DFT results

ordered ZrTe0.5Se0.5 (space group Amm2) by N12 (remark: doubtful: it includes the strain energy of another functional's geometry) => relative energy E_rel (reference: Pmc21 ordering) -76.66 meV atom⁻¹
delafossite copper(I) aluminate (space group R-3m), +3% [1-100] uniaxial strain by TASK (remark: doubtful: the result may owe much to the strain of another method's geometry) => calculated direct band gap 3.234 eV